Relaxed structures from a DFT study of interstitial H in amorphous In-Hf-Zn oxide (In:Hf:Zn = 3:1:2)

They can include metastable forms and reference structures, such as a clean host or a free molecule. Learned potentials proposed many of the starting structures, and made any amorphous part.

A periodic cell (HHf10In30O85Zn20, charge +1), relaxed in HSE06:
146
Lattice="12.2729 0 0 0 12.2729 0 0 0 12.2729" pbc="T T T"
O 8.271 4.147 0.058
Hf 8.767 10.593 0.118
O 6.337 2.05 0.219
Zn 8.305 2 0.588
In 1.921 0.603 0.847
In 6.42 4.822 0.76
Zn 10.158 6.935 0.91
O 12.139 10 0.886
O 3.234 2.316 0.987
O 2.227 7.869 1.015
Zn 2.912 4.39 1.122
O 10.511 2.614 1.246
O 9.554 8.76 1.222
Zn 1.823 9.709 1.206
Zn 4.338 7.474 1.313
O 5.161 9.277 1.415
O 6.31 6.694 1.613
O 9.851 11.636 1.631
O 5.105 0.048 1.712
In 7.495 8.416 1.795
In 12.201 3.757 1.907
O 4.754 4.227 1.859
O 7.49 10.677 1.892
Zn 11.108 0.841 2.033
In 5.168 2.116 1.981
Zn 9.247 4.028 2.05
O 10.687 5.391 1.975
O 0.639 1.587 2.122
O 2.289 11.273 2.137
O 1.538 4.931 2.378
O 8.025 1.635 2.514
In 10.921 9.687 2.552
Hf 5.517 10.697 2.74
O 7.402 4.358 2.779
In 1.447 6.975 2.758
O 3.622 6.735 3.013
O 11.728 7.829 3.148
O 8.705 7.101 3.305
Hf 8.544 12.113 3.271
Zn 4.109 4.896 3.559
Zn 1.514 2.062 3.741
In 6.927 6.258 3.726
O 6.317 8.522 3.749
O 10.454 0.563 3.944
In 10.514 6.172 3.937
O 5.656 2.367 3.982
O 12.26 3.304 4.086
O 9.39 10.193 4.083
O 3.002 3.427 4.234
In 2.037 10.776 4.156
O 6.872 11.349 4.22
Hf 7.616 2.934 4.333
O 9.517 3.828 4.276
O 1.974 8.543 4.26
O 12.216 10.231 4.29
O 4.145 10.265 4.27
In 4.164 8.054 4.489
O 2.417 0.66 4.701
O 0.49 6.214 4.702
O 5.298 5.812 4.848
O 8.205 1.184 5.145
In 7.716 9.324 5.132
In 10.769 2.324 5.178
In 1.431 4.506 5.237
In 4.099 1.967 5.269
Hf 0.154 8.234 5.355
In 10.783 11.206 5.475
O 10.606 7.235 5.751
O 7.157 3.87 6.128
O 4.949 0.342 6.227
O 7.607 7.573 6.292
In 7.025 12.11 6.268
O 11.711 0.597 6.375
O 1.224 2.801 6.435
O 2.07 10.829 6.437
O 4.212 8.332 6.534
In 4.233 10.509 6.491
In 1.494 0.636 6.621
O 6.329 10.09 6.588
O 8.936 11.043 6.558
In 5.276 4.814 6.664
O 2.962 5.215 6.655
O 11.486 9.779 6.949
O 1.206 7.885 6.981
O 10.221 2.84 7.194
O 4.454 2.952 7.165
In 9.285 7.009 7.293
H 9.123 11.578 7.393
Zn 6.086 8.121 7.518
Zn 8.432 3.642 7.569
In 2.98 7.063 7.762
In 2.384 3.56 7.979
Zn 10.967 1.203 8.083
O 5.281 6.279 8.084
In 1.091 9.666 8.119
O 2.61 1.289 8.21
In 4.737 1.016 8.256
O 6.854 0.166 8.385
Zn 11.191 4.062 8.438
O 9.39 5.271 8.386
O 4.267 11.199 8.469
O 0.66 4.717 8.651
O 9.743 12.09 8.656
In 10.273 10.08 8.757
O 9.437 8.205 8.99
Zn 6.085 10.697 9.203
O 2.679 8.752 9.27
O 6.4 8.826 9.307
O 8.012 3.071 9.461
O 1.067 11.35 9.464
O 12.001 1.83 9.55
O 2.925 6.142 9.627
O 11.935 9.218 9.726
In 8.28 0.81 9.787
Zn 1.456 1.024 9.796
O 2.453 3.313 10.043
O 5.267 1.595 10.13
In 5.062 6.068 10.154
In 3.129 10.826 10.187
Zn 11.111 7.548 10.272
Zn 7.849 7.925 10.256
O 7.201 6.06 10.415
O 10.728 4.001 10.454
Hf 8.923 4.938 10.517
Zn 6.512 3.005 10.622
Hf 1.158 4.834 10.657
O 0.507 6.779 10.846
O 10.2 10.569 11.007
O 5.036 10.879 11.018
Hf 2.352 7.613 11.141
O 2.774 0.516 11.206
In 3.814 2.476 11.268
O 5.212 4.293 11.281
O 9.805 6.59 11.322
Hf 12.224 10.689 11.283
O 7.598 11.821 11.349
O 9.419 1.515 11.362
Hf 11.278 2.237 11.394
O 4.455 7.567 11.527
O 1.885 9.744 11.498
Zn 5.59 9.172 11.645
O 0.016 0.387 11.924
O 7.535 8.975 11.935
Zn 5.799 0.089 12.011
O 2.522 5.552 11.956
O 0.492 3.515 12.101

A periodic cell (HHf10In30O85Zn20, charge +1), relaxed in r2SCAN:
146
Lattice="12.2729 0 0 0 12.2729 0 0 0 12.2729" pbc="T T T"
O 8.286 4.114 0.033
Hf 8.681 10.58 0.129
O 6.386 2.066 0.227
Zn 8.348 1.999 0.61
In 1.955 0.611 0.833
In 6.446 4.829 0.8
O 12.133 10.133 0.847
O 3.241 2.34 0.976
Zn 10.447 7.036 1.008
O 2.24 7.941 1.004
Zn 2.918 4.398 1.13
O 9.527 8.823 1.147
O 10.497 2.591 1.16
Zn 1.79 9.764 1.178
Zn 4.34 7.453 1.316
O 5.098 9.284 1.445
O 6.293 6.698 1.644
O 9.762 11.747 1.551
O 5.089 0.055 1.705
In 7.531 8.375 1.803
In 12.195 3.754 1.916
O 4.758 4.226 1.87
O 7.443 10.683 1.88
Zn 11.108 0.831 2.002
In 5.189 2.121 1.992
O 10.667 5.284 1.972
O 0.631 1.599 2.085
Zn 9.221 4.001 2.067
O 2.294 11.292 2.143
O 1.557 4.912 2.424
O 8.031 1.674 2.541
In 10.932 9.698 2.483
O 11.645 7.679 2.629
In 1.426 6.987 2.702
O 7.413 4.371 2.828
Hf 5.506 10.7 2.756
O 3.595 6.712 2.989
Hf 8.53 12.11 3.249
O 8.739 7.123 3.297
Zn 4.096 4.878 3.566
Zn 1.516 2.028 3.722
In 6.974 6.282 3.842
O 6.344 8.524 3.755
O 10.473 0.546 3.906
In 10.529 6.133 3.913
O 9.399 10.208 3.928
O 5.684 2.375 4
O 12.257 3.277 4.062
O 3.005 3.382 4.229
O 12.175 10.142 4.24
In 1.998 10.737 4.15
O 6.88 11.345 4.232
O 9.531 3.819 4.31
O 1.913 8.488 4.28
O 4.111 10.233 4.258
Hf 7.642 2.906 4.376
In 4.168 8.022 4.472
O 2.398 0.628 4.695
O 0.386 6.242 4.657
O 5.259 5.818 4.851
In 7.805 9.275 5.146
O 8.265 1.139 5.19
In 10.784 2.291 5.202
In 1.404 4.509 5.173
In 4.117 1.906 5.258
In 10.712 11.165 5.429
Hf 0.157 8.233 5.458
O 10.551 7.303 5.702
O 5.015 0.303 6.21
O 7.176 3.865 6.159
O 7.539 7.402 6.183
In 7.161 11.966 6.329
O 11.659 0.545 6.375
O 1.13 2.798 6.42
O 2.034 10.795 6.424
O 4.152 8.309 6.519
In 4.221 10.507 6.464
O 8.929 10.607 6.53
In 1.451 0.615 6.617
O 2.914 5.213 6.614
O 6.286 9.989 6.575
In 5.272 4.788 6.656
O 11.546 9.738 6.853
O 4.438 2.938 7.15
O 1.143 7.833 7.07
O 10.232 2.856 7.212
In 9.228 6.955 7.265
Zn 6.043 8.084 7.436
Zn 8.443 3.624 7.612
In 2.969 7.044 7.771
In 2.353 3.543 7.935
Zn 10.953 1.201 8.1
O 5.243 6.262 8.079
In 4.752 1.002 8.234
O 2.612 1.298 8.176
In 1.038 9.687 8.152
O 6.788 0.05 8.375
Zn 11.22 4.041 8.438
O 9.377 5.265 8.436
In 10.036 10.135 8.402
O 4.224 11.192 8.451
O 0.66 4.767 8.641
O 9.753 12.155 8.709
O 9.366 8.207 8.951
Zn 6.015 10.615 9.182
O 6.299 8.748 9.253
O 2.65 8.761 9.267
O 1.062 11.407 9.438
O 12.056 1.92 9.504
O 8.034 2.968 9.464
O 11.723 9.383 9.649
In 8.192 0.802 9.695
O 2.913 6.147 9.659
Zn 1.485 1.069 9.778
O 2.472 3.347 10.021
O 5.313 1.608 10.117
In 5.083 6.112 10.163
Zn 11.076 7.676 10.249
Zn 7.787 7.979 10.209
In 3.106 10.854 10.176
O 10.667 3.96 10.445
O 7.223 6.093 10.443
Zn 6.555 3.047 10.643
Hf 1.246 4.939 10.616
Hf 8.982 5.069 10.589
O 0.507 6.875 10.793
O 5.023 10.892 11.009
O 10.154 10.85 11.121
O 2.803 0.55 11.18
In 3.848 2.513 11.25
Hf 2.351 7.692 11.156
Hf 12.153 10.781 11.213
O 5.233 4.317 11.287
O 7.568 11.89 11.348
O 9.538 1.332 11.354
Hf 11.419 2.345 11.382
O 9.93 6.622 11.413
H 9.818 0.392 11.473
O 4.448 7.596 11.533
O 1.83 9.781 11.464
Zn 5.531 9.215 11.726
O 0.049 0.473 11.861
O 7.466 8.963 11.902
Zn 5.775 0.125 11.987
O 2.529 5.625 12.011
O 0.553 3.606 12.082

A periodic cell (HHf10In30O85Zn20, charge +1), relaxed in HSE06:
146
Lattice="12.2729 0 0 0 12.2729 0 0 0 12.2729" pbc="T T T"
Hf 8.693 10.576 0.138
O 6.344 2.031 0.225
Zn 8.324 2.044 0.611
In 1.933 0.634 0.829
In 6.451 4.8 0.825
O 12.126 10.124 0.829
O 3.237 2.344 0.948
Zn 10.441 7.032 0.962
O 2.275 7.96 1.011
Zn 2.922 4.406 1.124
O 10.494 2.618 1.184
O 9.513 8.811 1.168
Zn 1.775 9.777 1.165
Zn 4.356 7.459 1.317
O 5.175 9.26 1.441
O 6.325 6.675 1.644
O 9.79 11.723 1.582
O 5.078 0.031 1.726
In 7.509 8.386 1.798
In 12.191 3.791 1.912
O 4.757 4.213 1.876
O 7.455 10.689 1.88
Zn 11.097 0.861 2.029
In 5.155 2.099 1.975
O 10.636 5.302 2.025
O 0.629 1.639 2.082
O 2.248 11.315 2.138
Zn 9.276 3.928 2.265
O 1.549 4.941 2.399
O 8.02 1.644 2.534
In 10.929 9.726 2.466
O 11.677 7.711 2.562
In 1.461 7.007 2.702
O 7.411 4.351 2.85
Hf 5.521 10.686 2.77
O 3.617 6.726 3.009
Hf 8.53 12.092 3.261
O 8.712 7.168 3.351
Zn 4.104 4.877 3.573
Zn 1.51 2.069 3.722
In 6.963 6.259 3.804
O 6.33 8.505 3.77
O 10.465 0.541 3.932
In 10.577 6.325 3.856
O 9.41 10.194 3.934
O 5.636 2.328 3.972
O 12.247 3.315 4.064
In 2.004 10.758 4.142
O 2.986 3.408 4.248
O 12.18 10.149 4.232
O 6.884 11.296 4.232
O 9.482 3.648 4.31
O 1.927 8.515 4.271
O 4.106 10.239 4.253
Hf 7.592 2.84 4.4
In 4.183 8.039 4.479
O 0.416 6.288 4.642
O 2.379 0.648 4.695
O 5.287 5.789 4.859
In 7.807 9.258 5.142
O 8.205 1.077 5.186
In 10.817 2.279 5.212
In 1.386 4.531 5.188
In 4.093 1.906 5.255
In 10.715 11.156 5.426
Hf 0.204 8.27 5.478
O 10.592 7.336 5.711
O 4.997 0.304 6.21
O 7.15 3.816 6.173
O 7.567 7.428 6.221
In 7.144 11.931 6.339
O 11.668 0.531 6.377
O 1.117 2.808 6.412
O 2.041 10.802 6.413
O 4.154 8.309 6.517
In 4.215 10.508 6.471
O 8.937 10.589 6.524
In 1.45 0.615 6.609
O 2.885 5.22 6.627
O 6.271 9.986 6.561
In 5.273 4.779 6.663
O 11.576 9.761 6.858
O 4.411 2.943 7.124
O 1.17 7.855 7.09
O 10.242 2.835 7.203
In 9.256 6.953 7.256
Zn 6.053 8.085 7.447
Zn 8.449 3.595 7.605
In 2.984 7.046 7.774
In 2.336 3.543 7.928
Zn 10.947 1.184 8.104
O 5.228 6.246 8.08
In 4.743 1.008 8.217
O 2.599 1.305 8.159
In 1.052 9.695 8.174
O 6.787 0.049 8.371
O 9.377 5.258 8.408
In 10.05 10.129 8.379
Zn 11.211 4.021 8.452
O 4.211 11.205 8.454
O 0.652 4.755 8.653
O 9.749 12.134 8.718
O 9.394 8.206 8.929
Zn 6.002 10.634 9.188
O 2.661 8.774 9.273
O 6.312 8.772 9.252
O 8.021 2.928 9.441
O 1.074 11.408 9.441
O 12.045 1.909 9.52
O 11.721 9.4 9.646
In 8.193 0.782 9.697
O 2.922 6.164 9.658
Zn 1.485 1.074 9.773
O 2.485 3.356 10.013
O 5.297 1.648 10.07
In 5.086 6.097 10.166
Zn 11.095 7.668 10.225
Zn 7.8 7.984 10.186
In 3.109 10.869 10.186
O 10.619 3.924 10.429
O 7.224 6.1 10.384
Hf 1.271 4.951 10.609
Hf 8.96 5.059 10.561
Zn 6.56 3.046 10.653
O 0.525 6.884 10.791
O 5.015 10.888 11.017
O 10.163 10.864 11.142
O 2.797 0.555 11.187
In 3.855 2.507 11.232
Hf 2.368 7.701 11.155
Hf 12.155 10.792 11.208
O 5.239 4.324 11.299
O 7.575 11.875 11.345
O 9.53 1.329 11.377
Hf 11.402 2.352 11.388
O 9.934 6.603 11.384
H 9.81 0.395 11.497
O 4.464 7.589 11.524
O 1.835 9.79 11.459
Zn 5.558 9.202 11.698
O 0.052 0.485 11.87
O 7.492 8.962 11.894
Zn 5.791 0.086 12.027
O 2.544 5.638 12.006
O 0.517 3.646 12.069
O 8.214 4.079 12.228

A periodic cell (HHf10In30O85Zn20, charge +1), relaxed in r2SCAN:
146
Lattice="12.2729 0 0 0 12.2729 0 0 0 12.2729" pbc="T T T"
O 8.327 4.223 0.08
Hf 8.538 10.717 0.202
O 6.377 2.152 0.252
Zn 8.329 2.031 0.629
In 1.934 0.588 0.822
In 6.434 4.838 0.781
O 12.156 10.086 0.827
Zn 10.195 6.902 0.877
O 3.216 2.336 0.994
O 2.186 7.884 0.971
Zn 2.893 4.433 1.083
O 9.587 8.729 1.187
Zn 1.819 9.728 1.167
O 10.503 2.617 1.257
Zn 4.339 7.465 1.321
O 5.05 9.309 1.459
O 6.285 6.707 1.643
O 9.753 11.742 1.565
O 5.139 0.08 1.689
O 4.726 4.261 1.84
In 7.553 8.358 1.836
In 12.22 3.73 1.924
O 10.73 5.381 1.934
O 7.444 10.659 1.925
Zn 11.087 0.839 2.027
In 5.156 2.149 1.994
Zn 9.246 4.075 2.016
O 0.632 1.518 2.115
O 2.377 11.26 2.106
O 1.567 4.912 2.417
O 8.023 1.668 2.547
In 10.964 9.692 2.488
In 1.436 6.981 2.738
O 7.426 4.382 2.812
Hf 5.483 10.718 2.758
O 3.602 6.735 2.989
O 11.735 7.824 3.126
O 8.745 7.065 3.261
Hf 8.532 12.139 3.299
Zn 4.085 4.896 3.55
Zn 1.552 2.021 3.712
O 6.364 8.548 3.755
O 10.461 0.575 3.929
In 10.544 6.111 3.94
In 6.972 6.29 3.858
O 9.415 10.212 3.942
O 5.692 2.405 3.994
O 0.012 3.247 4.074
In 2.044 10.775 4.138
O 3.026 3.389 4.241
O 12.239 10.27 4.193
Hf 7.655 2.942 4.34
O 9.563 3.871 4.319
O 1.977 8.535 4.263
O 4.151 10.276 4.292
O 6.883 11.364 4.257
In 4.168 8.043 4.484
O 2.452 0.651 4.71
O 0.45 6.181 4.697
O 5.251 5.833 4.843
O 8.267 1.177 5.184
In 10.791 2.308 5.222
In 1.434 4.483 5.215
In 7.8 9.335 5.164
In 4.154 1.94 5.291
Hf 0.137 8.24 5.335
In 10.763 11.198 5.392
O 10.563 7.253 5.721
O 7.18 3.9 6.126
O 7.55 7.449 6.169
O 5.058 0.342 6.254
O 11.693 0.545 6.401
O 2.089 10.839 6.44
In 7.176 12.034 6.362
O 1.158 2.801 6.466
O 4.21 8.341 6.533
In 4.266 10.529 6.487
O 8.973 10.741 6.544
In 1.494 0.642 6.636
O 2.97 5.209 6.638
O 6.344 10.043 6.634
In 5.276 4.821 6.659
O 11.56 9.718 6.752
O 1.191 7.858 6.964
O 10.178 2.737 7.248
O 4.48 2.958 7.199
In 9.22 6.887 7.228
Zn 6.092 8.121 7.491
Zn 8.418 3.612 7.582
In 2.971 7.072 7.75
In 2.38 3.586 7.981
Zn 10.945 1.066 8.124
O 5.32 6.303 8.066
In 1.072 9.684 8.067
O 2.645 1.318 8.211
In 4.784 1.027 8.277
In 10.059 10.064 8.292
O 6.904 0.15 8.437
Zn 11.236 3.93 8.414
O 9.411 5.206 8.393
O 4.311 11.209 8.477
O 0.634 4.757 8.603
O 9.398 8.165 8.882
O 9.975 11.986 9.074
Zn 6.097 10.661 9.23
O 2.652 8.764 9.253
O 6.415 8.794 9.309
O 1.098 11.413 9.406
O 11.987 1.941 9.5
O 8.024 3.09 9.486
O 11.768 9.394 9.54
O 2.951 6.147 9.618
In 8.348 0.854 9.763
Zn 1.449 1.101 9.779
O 2.332 3.33 10.054
In 5.099 6.121 10.136
Zn 11.065 7.64 10.074
O 5.258 1.592 10.201
In 3.119 10.842 10.154
Zn 7.872 7.949 10.29
O 7.237 6.068 10.425
O 10.874 4.14 10.526
Hf 8.975 4.982 10.523
Zn 6.522 3.028 10.648
Hf 0.96 4.835 10.636
O 0.435 6.854 10.709
O 5.022 10.887 11.033
Hf 2.312 7.587 11.11
Hf 12.22 10.713 11.149
O 2.772 0.547 11.182
In 3.763 2.57 11.258
O 5.194 4.325 11.265
O 9.798 6.703 11.264
O 10.152 10.134 11.321
O 7.545 11.928 11.337
O 9.415 1.593 11.378
Hf 11.296 2.238 11.398
O 1.798 9.77 11.433
O 4.424 7.569 11.547
Zn 5.517 9.193 11.732
O 12.25 0.391 11.819
Zn 5.7 0.208 11.931
O 2.338 5.566 11.942
H 10.242 9.349 11.919
O 7.464 9.002 11.982
O 0.523 3.446 12.142

A periodic cell (HHf10In30O85Zn20, charge +1), relaxed in HSE06:
146
Lattice="12.2729 0 0 0 12.2729 0 0 0 12.2729" pbc="T T T"
O 8.296 4.205 0.074
O 6.355 2.109 0.238
Hf 8.553 10.71 0.21
Zn 8.318 2.051 0.619
In 1.921 0.601 0.822
In 6.431 4.835 0.788
Zn 10.179 6.885 0.842
O 12.151 10.075 0.828
O 3.222 2.333 0.97
O 2.205 7.888 0.985
Zn 2.894 4.43 1.078
O 9.591 8.717 1.202
Zn 1.809 9.732 1.167
O 10.507 2.63 1.256
Zn 4.342 7.479 1.326
O 5.078 9.306 1.461
O 6.306 6.704 1.642
O 9.763 11.732 1.581
O 5.137 0.067 1.708
O 4.729 4.251 1.837
In 7.553 8.368 1.844
In 12.213 3.748 1.917
O 7.455 10.654 1.928
Zn 11.081 0.86 2.043
In 5.147 2.136 1.975
O 10.71 5.393 1.96
O 0.635 1.55 2.11
Zn 9.255 4.044 2.106
O 2.336 11.278 2.108
O 1.553 4.93 2.385
O 8.022 1.655 2.543
In 10.964 9.702 2.49
In 1.463 6.985 2.747
O 7.404 4.374 2.824
Hf 5.498 10.71 2.77
O 3.619 6.744 3.012
O 11.762 7.852 3.13
O 8.724 7.077 3.29
Hf 8.535 12.131 3.307
Zn 4.1 4.892 3.553
Zn 1.546 2.05 3.715
In 6.951 6.277 3.816
O 6.362 8.542 3.764
O 10.454 0.578 3.945
In 10.561 6.207 3.91
O 9.424 10.209 3.948
O 5.661 2.378 3.969
O 0.003 3.272 4.076
In 2.048 10.791 4.138
O 12.246 10.282 4.198
Hf 7.625 2.911 4.347
O 3.015 3.409 4.255
O 9.529 3.788 4.288
O 1.989 8.554 4.258
O 4.148 10.279 4.291
O 6.891 11.337 4.258
In 4.172 8.06 4.493
O 2.443 0.666 4.709
O 0.486 6.203 4.683
O 5.274 5.812 4.851
O 8.228 1.148 5.181
In 10.794 2.312 5.211
In 1.429 4.496 5.229
In 7.793 9.338 5.17
In 4.143 1.941 5.282
Hf 0.166 8.256 5.335
In 10.766 11.196 5.394
O 10.599 7.237 5.73
O 7.159 3.865 6.135
O 7.58 7.488 6.208
O 5.047 0.346 6.252
O 11.701 0.543 6.392
O 2.094 10.849 6.437
In 7.167 12.022 6.37
O 1.163 2.809 6.455
O 4.213 8.341 6.533
In 4.262 10.533 6.492
O 8.976 10.731 6.536
In 1.492 0.647 6.623
O 6.331 10.054 6.629
In 5.271 4.815 6.665
O 2.958 5.212 6.655
O 11.572 9.727 6.755
O 1.211 7.878 6.967
O 10.188 2.741 7.228
O 4.461 2.957 7.175
In 9.244 6.898 7.228
Zn 6.102 8.118 7.503
Zn 8.421 3.602 7.579
In 2.977 7.076 7.75
In 2.37 3.579 7.974
Zn 10.946 1.071 8.114
O 5.31 6.285 8.074
In 1.077 9.689 8.073
O 2.629 1.318 8.199
In 4.768 1.028 8.259
In 10.07 10.067 8.28
O 6.902 0.159 8.432
Zn 11.222 3.931 8.431
O 9.392 5.212 8.38
O 4.3 11.218 8.476
O 0.633 4.744 8.611
O 9.42 8.174 8.871
O 9.95 11.988 9.038
Zn 6.088 10.673 9.228
O 2.651 8.777 9.256
O 6.433 8.81 9.31
O 1.11 11.4 9.414
O 11.985 1.925 9.508
O 8.019 3.076 9.488
O 11.769 9.407 9.541
O 2.953 6.169 9.616
In 8.344 0.834 9.769
Zn 1.447 1.086 9.776
O 2.36 3.344 10.044
In 5.091 6.107 10.142
Zn 11.075 7.641 10.073
O 5.24 1.605 10.165
In 3.121 10.842 10.157
Zn 7.878 7.946 10.283
O 7.226 6.068 10.414
O 10.828 4.106 10.505
Hf 8.946 4.963 10.509
Zn 6.509 3.018 10.648
Hf 0.996 4.845 10.631
O 0.447 6.854 10.72
O 5.013 10.88 11.033
Hf 2.325 7.594 11.113
O 2.764 0.543 11.19
In 3.765 2.552 11.243
O 9.795 6.681 11.242
Hf 12.231 10.712 11.155
O 5.198 4.324 11.275
O 10.168 10.127 11.341
O 7.551 11.9 11.332
O 9.414 1.567 11.38
Hf 11.283 2.243 11.396
O 1.806 9.771 11.439
O 4.434 7.567 11.542
Zn 5.536 9.188 11.726
O 12.255 0.391 11.824
Zn 5.708 0.179 11.948
O 2.368 5.574 11.93
O 7.481 8.998 11.993
H 10.267 9.359 11.953
O 0.5 3.48 12.127

A periodic cell (HHf10In30O85Zn20, charge -1), relaxed in r2SCAN:
146
Lattice="12.2729 0 0 0 12.2729 0 0 0 12.2729" pbc="T T T"
O 6.336 2.069 0.149
O 8.366 4.138 0.118
Hf 8.739 10.545 0.191
Zn 8.292 1.958 0.531
In 6.456 4.907 0.631
In 1.927 0.564 0.794
O 12.127 9.961 0.85
Zn 10.149 6.912 0.943
O 3.237 2.294 0.958
O 2.167 7.786 0.993
Zn 2.913 4.389 1.054
O 10.498 2.501 1.192
O 9.53 8.74 1.239
Zn 1.805 9.643 1.169
Zn 4.311 7.414 1.353
O 5.044 9.268 1.529
O 9.829 11.613 1.634
O 5.122 0.046 1.718
O 6.272 6.688 1.673
O 4.759 4.254 1.756
In 5.193 2.141 1.924
In 12.221 3.653 1.873
O 10.771 5.331 1.903
In 7.504 8.363 1.865
Zn 11.124 0.755 1.992
Zn 9.243 4.03 1.97
O 7.456 10.633 1.961
O 0.659 1.47 2.14
O 2.31 11.208 2.092
O 1.572 4.844 2.378
O 7.996 1.573 2.453
In 10.94 9.665 2.532
In 1.419 6.905 2.749
O 7.367 4.322 2.763
Hf 5.527 10.712 2.788
O 3.591 6.66 3.02
O 8.771 6.953 3.177
O 11.716 7.783 3.151
Hf 8.518 12.08 3.302
Zn 4.161 4.82 3.508
Zn 1.609 1.992 3.7
In 6.993 6.223 3.823
O 6.362 8.481 3.804
O 10.491 0.529 3.907
O 5.678 2.319 3.945
In 10.55 6.028 3.928
O 0.06 3.235 4.033
O 9.41 10.174 4.011
O 9.564 3.816 4.125
In 2.041 10.725 4.134
Hf 7.638 2.88 4.248
O 3.081 3.331 4.22
O 12.223 10.233 4.24
O 1.97 8.494 4.25
O 4.154 10.233 4.305
O 6.888 11.302 4.332
In 4.18 7.99 4.475
O 2.468 0.598 4.723
O 0.475 6.13 4.686
O 5.291 5.74 4.834
O 8.269 1.119 5.069
In 10.795 2.307 5.09
In 1.495 4.44 5.185
In 7.747 9.37 5.221
In 4.187 1.843 5.294
Hf 0.119 8.206 5.329
In 10.744 11.184 5.443
O 10.585 7.171 5.721
O 7.206 3.76 6.059
O 7.585 7.414 6.13
O 5.151 0.28 6.304
O 11.61 0.576 6.441
O 1.242 2.752 6.421
O 2.061 10.79 6.425
O 4.203 8.252 6.527
In 4.291 10.471 6.469
In 1.426 0.592 6.627
In 5.334 4.694 6.639
O 3.003 5.156 6.631
O 8.978 10.699 6.608
In 7.341 12.109 6.575
O 6.34 9.957 6.742
O 11.538 9.672 6.791
O 10.345 3.188 6.963
O 1.172 7.802 6.95
O 4.473 2.858 7.19
In 9.223 6.96 7.259
Zn 6.091 7.983 7.449
Zn 8.376 3.194 7.544
In 2.941 7.009 7.737
O 8.719 1.259 7.85
Zn 10.681 1.425 7.978
In 2.429 3.509 7.969
O 5.514 6.14 8.031
Zn 11.248 4.371 8.146
In 1.057 9.623 8.088
O 2.6 1.217 8.206
In 4.72 0.846 8.312
In 10.099 10.065 8.408
O 4.157 11.053 8.474
O 0.721 4.733 8.59
O 9.712 5.511 8.592
O 6.717 12.014 8.641
O 9.227 8.267 8.91
H 9.971 11.765 8.97
O 2.604 8.678 9.246
Zn 5.922 10.334 9.202
O 7.92 3.583 9.424
O 6.195 8.46 9.393
O 11.832 1.704 9.479
O 1.025 11.319 9.458
O 3.097 6.134 9.597
O 11.763 9.254 9.579
In 8.303 0.507 9.757
Zn 1.374 1.016 9.756
O 2.268 3.226 10.029
O 5.254 1.605 10.117
In 5.206 6.207 10.098
Zn 11.028 7.579 10.168
In 3.045 10.77 10.214
Zn 7.869 7.914 10.372
Zn 6.529 3.01 10.536
Hf 9.013 4.95 10.534
O 10.936 4.116 10.602
Hf 0.878 4.718 10.646
O 0.444 6.747 10.669
O 7.236 6.077 10.77
O 2.752 0.507 11.148
Hf 2.309 7.489 11.095
O 10.136 10.56 11.099
O 4.978 10.822 11.05
O 9.312 1.646 11.167
In 3.777 2.56 11.216
O 5.178 4.31 11.193
Hf 12.131 10.633 11.217
O 9.783 6.73 11.337
Hf 11.238 2.156 11.356
O 1.799 9.635 11.459
O 7.599 11.87 11.522
O 4.396 7.519 11.62
Zn 5.484 9.154 11.813
O 12.235 0.331 11.889
O 2.29 5.459 11.897
Zn 5.744 0.105 11.954
O 7.437 8.977 11.993
O 0.548 3.273 12.123
